Q: What does PET-OMat-S (machine-learned potential) give for Si5C3Ge2 (Cm, #8)?
A: The heat of formation is 0.17 eV/atom.

Task: estimate the PBEsol result for the neutral oxygen vacancy (V_{O}) (site 3 of 5) in MgH2MoO5 (P-1, #2) (supercell size: 36 atoms, reference: pure elements).
Answer: E_form 5.34 eV

Q: What does HSE06@PBE give for the (11-20) surface of SrCaF4 (R-3m) (7.9 Å film)?
A: The calculated VBM–CBM gap is 7.63 eV.

Task: estimate the HSEsol result for the (11-20) facet of Al2CS (R3m, #160) (film thickness 6.9 Å).
Answer: calculated VBM–CBM gap 1.88 eV

Q: What does r²SCAN+rVV10 give for the (010) facet of Ti5ZrN6 (C2/m, #12) (film thickness 13.7 Å)?
A: The E_vac − EF is 3.18 eV.

Task: estimate the PBEsol result for the neutral oxygen vacancy (V_{O}) in pyrolusite (MnO2) (O-rich limit, 24-atom supercell).
Answer: E_form 3.04 eV

Q: What does PBEsol give for the neutral titanium vacancy (V_{Ti}) in Co3Ti3Ge2Si (P3, #143) (27-atom simulation cell)?
A: The DOS near EF (about ±0.4 eV) is 0.734 states/eV per atom.

Q: What does r²SCAN+D3(BJ) give for In4Te2SeS (Cm, #8)?
A: The directional harmonic mean hole mass ⟨1/mh*⟩⁻¹ is 0.207 mₑ.

Q: What does PW91 give for aluminum-site cadmium (Cd_{Al}) in AlGa2ScN4 (P-42m, #111) (substituted fraction x = 1/4)?
A: The net spin magnetization integrated over the cell is 0.993 Bohr magnetons and the largest atomic spin magnetic moment is 0.103 Bohr magnetons.

Task: estimate the PBE0 result for AlGa4InSb6 (Pm, #6) (remark: doubtful: it includes the strain energy of another functional's geometry).
Answer: alloy formation enthalpy from the Pm parent compounds In5AlSb6 and Ga5AlSb6 8.669 meV atom⁻¹

Q: What does r²SCAN+D3(BJ) give for CuNaCl2 (P3m1, #156)?
A: The atomic volume is 22.8 Å^3/atom.

Q: What does GFN1-xTB (tight binding) give for ordered Si0.375Ge0.625 (P-43m, #215)?
A: The isotropic aggregate VS is 3.075 km/s and the Debye temperature derived from elastic moduli is 356.7 K.

Q: What does PBE+D3(BJ) give for the (10-10) facet of WZ AlAs (film thickness 3.5 Å)?
A: The conduction band minimum below the vacuum level is 3.24 eV.
In the lab, AlAs (F-43m) shows an electron affinity of 3.5 eV (approximate value).

Task: estimate the PBEsol result for PtCu3 (P2/m).
Answer: DOS near EF (about ±0.2 eV) 0.344 states/eV per atom

Q: What does WC give for Pb2SnSeTe2 (P-3m1, #164)?
A: The calculated VBM–CBM gap is 0.36 eV.

Task: estimate the PBEsol result for the (100) facet of ordered Ge0.5Si0.5O2 (Cmmm, #65) (film thickness 12.3 Å).
Answer: conduction band minimum below the vacuum level 5.10 eV

Task: estimate the PBEsol result for the (11-20) facet of GaInCu2O4 (P-3m1, #164) (film thickness 7.8 Å).
Answer: nearest-neighbor distance averaged over all atoms 1.883 Å, film thickness t from the outermost nuclear positions 6.614 Å and minimum distance between any two atoms 1.815 Å

Q: What does PBEsol give for TiN (P6_3/mmc, #194)?
A: The DOS near EF (about ±0.4 eV) is 0.373 states/eV per atom.

Q: What does PBEsol give for the (010) facet of OsSbSe (P2_1/c, #14) (film thickness 6.3 Å)?
A: The nearest-neighbor distance averaged over all atoms is 2.470 Å, the film thickness t from the outermost nuclear positions is 4.972 Å and the minimum distance between any two atoms is 2.369 Å.

Q: What does PBE give for the (010) facet of CoRhAs (Pnma, #62) (film thickness 7.6 Å)?
A: The DOS near EF (about ±0.2 eV) is 1.037 states/eV per atom, the spin polarization near the Fermi level is -37.14 % and the largest atomic spin magnetic moment is 0.898 Bohr magnetons.

Q: What does LDA give for the (10-10) facet of MoTiN2 (P-3m1, #164) (film thickness 4.9 Å)?
A: The DOS near EF (about ±0.2 eV) is 0.529 states/eV per atom.

Q: What does optB88-vdW give for TaWS4 (Pmma)?
A: The DOS near EF (about ±0.4 eV) is 0.406 states/eV per atom.

Q: What does RPBE give for the (0001) facet of beta-Si3N4 (film thickness 4.4 Å)?
A: The ionization potential (IP) is 5.72 eV.

Task: estimate the PBE result for AlScGaInO6 (Cm, #8).
Answer: density ρ 4.777 g/cm^3, nearest-neighbor distance averaged over all atoms 1.912 Å, lattice parameter along the a axis 12.89 Å, lattice constant b 3.225 Å, c lattice constant 6.061 Å and lattice angle β of the conventional cell 103.4 °

Task: estimate the PBEsol result for ordered AlSb0.5P0.5 (Cm, #8) (remark: doubtful: it includes the strain energy of another functional's geometry).
Answer: alloy formation enthalpy from the F-43m parent compounds AlP and AlSb 40.11 meV atom⁻¹

Task: estimate the PET-OMat-S (machine-learned potential) result for the neutral sulfur vacancy (V_{S}) in a sheet of TaS2 (+4% in-plane biaxial strain, 36-atom supercell, S-rich conditions).
Answer: E_form 2.00 eV

Task: estimate the HSE06@PBE result for the (111) surface of vacancy-ordered double perovskite Rb2TeCl6 (Fm-3m) (12.2 Å film).
Answer: ionization potential (IP) 6.76 eV

Q: What does r2SCAN give for the (100) surface of PdNiGe (Pmn21) (5.9 Å film)?
A: The E_vac − EF is 4.74 eV.

Task: estimate the PBEsol result for SnCoNb half-Heusler.
Answer: calculated VBM–CBM gap 1.01 eV

Q: What does HSE06@PBE give for the (11-20) surface of GaAlO3 (R3c) (4.9 Å film)?
A: The ionization potential (IP) is 8.13 eV.

Task: estimate the PBEsol result for ZrHfCo4Si4 (Cmmm, #65).
Answer: DOS near EF (about ±0.4 eV) 0.587 states/eV per atom

Task: estimate the PBEsol result for a (001) surface slab of NbTa2Si6 (film thickness ca. 13 Å, {0001} surface in the underlying hexagonal setting, W substitution at the outermost Ta positions).
Answer: nearest-neighbor distance averaged over all atoms 2.542 Å, height difference Δz between the highest and lowest atoms 11.10 Å and shortest interatomic distance between a substituted site and the remainder of the film 2.435 Å